Simulation summary

product complex of the gas-phase reaction Ta(N(CH3)2)5 + SiH3OH → Ta(N(CH3)2)4(OSiH3) + HN(CH3)2, singlet; second reactant: a molecular model of a lone silanol, in its smallest model; surface modeled: silica by PW6B95-D3(BJ)//ωB97X-D3(BJ) (remark: not checked against measurements) → ΔH_298 with respect to the isolated reactants -132.8 kJ mol⁻¹
clean TiN(100), C atom (in C4H10N; bonded to 2 H, N and C; one of 2 alike) of the adsorbed product of the step Ta(NtBu)(NEt2)3 → Ta(NtBu)(NEt2)2* + NEt2*, adsorbate coverage of 0.86 per nm² by r2SCAN on r2SCAN+rVV10 geometries (remark: the product may have lower forms) → ground-state q_Bader(C) 0.50 e
Al_Zr–V_O pair at the 180° (010) DW in polar o-phase ZrO2 (Pca2_1), tetragonal mode preserved across the wall, polar layers in registry, q = +1, defect pair at (0, 0, 0) and (0.25, -0.25, -0.25) in the nonpolar parent cell, 3-fold coordinated O site, one pair per 54 Å² of wall by r2SCAN on r2SCAN+rVV10 geometries (remark: not checked against measurements; the wall slides freely from some places; uncorrected for its images' field, which can attract the wall) → defect-to-DW binding energy (positive means attraction) 0.315 eV
β-gallium oxide (space group #12), (Li(Ga) + H(i)) complex, charge -1, on the Ga site with 4 O at 1.84 to 1.87 Å, atom: Li with 4 O at 1.82 to 2.05 Å, part of the defect by DFT (r2SCAN) → Li Bader charge q (ground state) 0.84 e
second transition state in the aqueous cleavage of the Si-O bond of Si(CH=CH2)(CH3)2-OSiH3 (a cluster model of a silylated oxide or low-k film) by OH⁻, 3 further explicit waters, etchant at 1 mol/L, associative path; at this point: Si-O breaks by ωB97M-V/SMD//B3LYP-D4 → Si-O Wiberg bond order (bond to the leaving group) 0.22, IAO-derived charge of the silicon center 1.51 e, q_IAO(leaving O) -1.06 e
amorphous In-Ga-O with In:Ga = 1:5, O atom (bonded to 4 Ga at 1.84 to 2.21 Å), quenched structure 8, no defects by DFT (r2SCAN) (remark: such values missed their lab check; a learned potential made the glass) → ¹⁷O C_Q -2.13 MHz, electric field gradient asymmetry parameter 0.75
SiO2(101) (α-cristobalite, 4.9 single silanols/nm²), reaction O-Si(SiCl3)Cl2* + glycol → O-Si(SiCl3)Cl(OCH2CH2OH)* + HCl (co-reactant's ligand exchange; following O-H* + Si2Cl6 → O-Si(SiCl3)Cl2* + HCl; the grafted Si is bonded to one O of the surface; SiCl3 = trichlorosilyl), 1.63 nm² supercell by transition-state theory on rev-vdW-DF2//r2SCAN+rVV10 (remark: r2SCAN+rVV10 missed its lab check on barriers; a higher saddle may lie on the way) → log10 reaction rate (s⁻¹ per free site, from the gas, 1 Torr, 100 °C) 4.4, log10 reaction rate (s⁻¹ per free site, from the gas, 1 Torr, 200 °C) 3.1, log10 reaction rate (s⁻¹ per free site, from the gas, 1 Torr, 300 °C) 2.3, log10 reaction rate (s⁻¹ per free site, from the gas, 1 Torr, 400 °C) 1.7, base-10 logarithm of the forward reaction rate constant (s⁻¹) from the adsorbed complex at 100 °C 5.7, base-10 logarithm of the forward reaction rate constant (s⁻¹) from the adsorbed complex at 200 °C 7.1
α-alumina (space group #167), (Ga(Al) + La(Al)) complex, charge +1, spin 1/2, about C1 symmetry, nucleus: O with 4 Al at 1.86 to 1.99 Å, 2.52 Å from the atom with the most spin by DD-PBE0 on HSE06 geometries → isotropic part of the ¹⁷O hyperfine tensor -6.59 MHz, anisotropic part b of the ¹⁷O hyperfine interaction (A∥ = a_iso + 2b) -6.86 MHz, ¹⁷O NQCC 2.14 MHz, spin-up minus spin-down electron count in the atom's Voronoi cell 0.036 electrons
Ge at an interstitial site near the interface between HfO2/SiO2 and strained Si0.75Ge0.25(001) (in-plane lattice parameter of Si), 1.4 Å into the amorphous SiO2 from interface 4, the lower (001) face of Si0.75Ge0.25 against SiO2, bonded to 3 O at charge +2, bonded to 1 H + 1 O + 2 Si at charge 0 by hybrid DFT (HSE06) (remark: one site in one model; its depth differs with its charge; this method missed its lab check) → isotropic 73Ge hyperfine splitting constant of the atom bearing the most spin density, in the +1 charge state 16.4 MHz
hydrogen interstitial (H_i) in amorphous InGaZnO4, realization no. 8 of the 168-atom cell by r2SCAN + transition-state theory (remark: a learned potential made the glass; not checked against measurements) → D(H⁺)/D(D⁺) at 100 °C 1.4, D(H⁺)/D(D⁺) at 200 °C 1.4, D(H⁺)/D(D⁺) at 300 °C 1.4, D(H⁺)/D(D⁺) at 400 °C 1.4
Ca on Ga's site near the interface of Si3N4 on the polar faces of GaN, 3.0 Å into the GaN from interface 1, the Ga face, (0001), of GaN against Si3N4 by TASK (remark: one site in one model; shallow levels aren't counted) → stable charge state at the VBM of GaN 0.00 e, equilibrium charge state with E_F at the conduction band edge of GaN -1 e
ScAl (space group #221), freestanding NW (wire axis ∥ [110], D = 1.01 nm), modeled as a periodic Al10Sc10 cell of 20 atoms by PBEsol on rescaled r2SCAN geometries (remark: this method missed its lab check on elements' work functions) → work function 3.53 eV
borophosphosilicate glass with a 3:2:14 molar ratio of boron to phosphorus to silicon (model composition Si28B6P4O75), reaction P-O + HBr → P-Br + H-O of one molecule with one P-O bond, attack on P in one PO4 unit, breaking a representative 1.56 Å bond to the O that bridges 1 P and 1 Si at 143° by rev-vdW-DF2 on r2SCAN+rVV10 geometries (remark: not checked against measurements; the glass is a bond-switching model; includes a lasting rearrangement of the glass) → energy of the molecular precursor state relative to the gas-phase molecule plus the empty glass -0.37 eV
wurtzite aluminum nitride (space group #186), (Ca(Al) + Li(Al)) complex, charge 0, spin 1/2, about C1 symmetry, nucleus: Al with 4 N at 1.84 to 1.99 Å, 1.99 Å from the atom with the most spin by r2SCAN on HSE06 geometries → quadrupole coupling constant C_Q(²⁷Al) 9.27 MHz, spin-up minus spin-down electron count in the atom's Voronoi cell 0.005 electrons
gas-phase reaction Ru(EtCp)(dmpd) + Si(NH2)4 → Ru(EtCp)(NH2) + Si(NH2)3(CH(C(CH2)(CH3))2), second reactant: a molecular model of an amino group; surface modeled: silicon nitride; dmpd: 2,4-dimethylpentadienyl by ωB97X-D3(BJ) → length of the first reactant's ruthenium–carbon bond undergoing reaction 2.13 Å, Mayer bond order of the first reactant's reacting ruthenium–carbon bond 2.96, Hirshfeld charge q_Ru in reactant 1 0.34 e, reacting Si-N bond distance in reactant 2 1.72 Å, Mayer bond order of the second reactant's reacting silicon–nitrogen bond 1.18, q_Hirshfeld(Si) in reactant 2 0.46 e
monoclinic zirconia (space group #14), (C(O) + Sr(Zr)) complex, charge -1, spin 1/2, on the O site with 3 Zr at a mean 2.09 Å, about C1 symmetry, nucleus: Zr with 6 O at 2.04 to 2.32 Å and 1 C at 2.27 Å, 2.27 Å from the atom with the most spin by r2SCAN on HSE06 geometries (remark: the sign means little, as η is near 1) → e²qQ/h (⁹¹Zr) 30.3 MHz
monoclinic HfO2(-111) fluorinated to 18.3 F atoms/nm², Ti atom (bonded to 4 Cl, and to 2 F of the surface) of intact adsorbed TiCl4, adsorbate coverage of 0.76 per nm² by PBEsol ΔSCF on r2SCAN+rVV10 geometries (remark: its lab check passed, but had no case like this; the surface is metastable, as it has a lower form; partly dissociated, with a bond stretched by over 18%; its calibration, in a metal, may not carry over; a bond of the surface opens; less sure for a transition metal in a compound) → Ti 2p3/2 BE (vs. E_vac of the adsorbate-free surface, one-point calibration to experiment) 464.34 eV
dissociation of adsorbed SiH3N(CH3)2 into adsorbed SiH2N(CH3)2 and H on CO-precovered Ni/Si-terminated NiSi(111) (8.6 CO/nm²), surface cell area 1.16 nm² by harmonic transition-state theory on r2SCAN+rVV10//rev-vdW-DF2 (remark: the same calculation in rev-vdW-DF2 missed its lab check on clean surfaces' barriers; the barrier may be too high, as the path starts above the reactants' lowest state; the surface itself rearranges; the layer rearranges into a higher form than its reference, and a lower one may exist; may be too fast, as any rise to the separated fragments isn't counted) → log10 of the unblocked reaction probability per gas-surface encounter at 300 °C (no blocking by the layer) -9.2
Ti substituting for Cu at the coincidence interface of Al-terminated θ-CuAl2(001) with Ti(0001), one solute atom per 1.08 nm², matched at 3:15 surface cells, rotated by 15°, Ti strained by 0.1% and -3.6% by RPBE (remark: not checked against measurements; an idealized interface, with no sites tried inside the Ti; the partner has distorted; the interface was relaxed in a higher electronic state; the solute relaxes over 1 Å off that site) → E_seg at the most stable segregation site, relative to a substitutional site in bulk CuAl2 (negative if bound) -1.05 eV
SiO2 on Si0.5Ge0.5(001) strained to Si, Si dangling bond (backed by two Si and one Ge, a centre of the Pb family) near the interface, 0.9 Å into the Si0.5Ge0.5 from interface 1, total charge 0, reaction: Si• + HF → Si-F + H by HSE06 + transition-state theory with a kT/h prefactor (remark: one path at one site in one model; the released atom ends up bonded, not free; an end point may not be fully relaxed; more than one step, with one saddle converged; not checked against measurements) → log10 of the forward rate constant (s⁻¹) from the ZPE-corrected barrier at 125 °C -2.4, log10 of the forward rate constant (s⁻¹) from the ZPE-corrected barrier at 400 °C 4.1
pristine W(110), C atom (bonded to 3 H and S) of intact adsorbed MeSO3H, adsorbate coverage of 0.88 per nm² by r2SCAN on r2SCAN+rVV10 geometries (remark: at best metastable, as a reacted form is lower) → ground-state q_Bader(C) -0.23 e, net Bader charge of the core-ionized carbon atom, core-hole charge included -1.20 e, adsorbate's uptake of Bader electrons in response to core ionisation (overstates the charge transfer) 0.41
the reaction CH3CH(CH3)OH* → CH3C(CH3)OH* + H* on Ir(111) precovered with 1.9 (EtCp) per nm², 1.61 nm² cell by RPBE//rev-vdW-DF2 (remark: any barrier to entering the layer is left out) → transition-state level on the energy profile, with the gas-phase reactant as zero 1.08 eV
Ga3AlP4 (space group #215), W(Ga), chemically ordered alloy, growth conditions giving the lowest formation energy, Δμ(W) = 0 eV, Δμ(Ga) = -0.21 eV with respect to elemental W and Ga by r2SCAN with HSE06 band edges (remark: not checked against measurements) → formation energy at the VBM for charge state +3 2.31 eV, formation energy at the VBM for charge state +2 1.88 eV, formation energy at the VBM for charge state +1 1.82 eV, formation energy at the VBM for charge state 0 2.99 eV, formation energy at the VBM for charge state -1 4.76 eV, formation energy at the VBM for charge state -2 7.37 eV
amorphous In-Ga-O with In:Ga = 2:1, O atom (bonded to 2 In and 1 Ga at 1.92 to 2.18 Å), quenched structure 4, no defects by DFT (r2SCAN) (remark: such values missed their lab check; a learned potential made the glass) → ¹⁷O C_Q 4.81 MHz, electric field gradient asymmetry parameter 0.53